Simulation summary

AlHf4N3 (P6_3/mmc) by DFT (LDA) → formation energy from the elements -1.94 eV atom⁻¹